aqueous [Ta(HCO3)(OH)4(H2O)], octahedral, singlet, ligand bound by 1 O, protonated at O; ligand, in any protonation state: carbonate
functional: B3LYP-D4/C-PCM with 12 explicit outer waters
⟨r(Ta–O_lig)⟩: 2.079 Å
⟨r(Ta–O_OH)⟩: 1.949 Å
mean tantalum–oxygen distance for inner-sphere water ligands: 2.228 Å
total number of HBs donated to the outer solvating waters: 6
number of H-bonds accepted from outer-shell waters: 6

[Ta(NO2)(OH)4(H2O)] in aqueous solution, octahedral, singlet, ligand bound by 1 O; ligand, in any protonation state: nitrite
functional: B3LYP-D4/C-PCM with 12 explicit outer waters
⟨r(Ta–O_lig)⟩: 2.248 Å
⟨r(Ta–O_OH)⟩: 1.923 Å
mean tantalum–oxygen distance for inner-sphere water ligands: 2.224 Å
total number of HBs donated to the outer solvating waters: 6
number of H-bonds accepted from outer-shell waters: 4